First-principles data

When a (110) slab of CrRh₂Te₄ [C2/m] (3.8 Å thin film) is calculated with hybrid DFT (HSE06), the total magnetic moment per atom is 0.3 μB/atom.

When a (110) slab of Ba₂Pt₃ [Cmce] (4.9 Å thin film) is calculated with PET-OMAD-S (machine-learned potential), the specific surface energy is 1.0 J/m2.